DFT results

HSE06 on r2SCAN geometries predicts that an In atom (with a share of the trapped electrons; neighbours O at 2.10, 2.11, 2.17 and 2.18 Å; nearest metal In at 2.86 Å; 2.38 Å from the defect) at an O vacancy holding one H (charge -1; as H on metal; the missing O was bonded to 2 In and 1 Ga; nearest metals In at 1.8 Å, Ga at 2.1 Å, In at 2.4 Å, In at 3.5 Å and Ga at 3.5 Å) in non-crystalline InGaZnO<sub>4</sub> formed by cooling at 270 kelvin per picosecond (remark: such values missed their lab check, which had only other elements; a learned potential made the glass; it may ionize in a larger cell; metals trap two of the electrons, and in HSE06 such forms are almost never as stable as charge +1) has a quadrupole coupling C_Q of ¹¹⁵In of 188 MHz and a field-gradient asymmetry η of 0.33.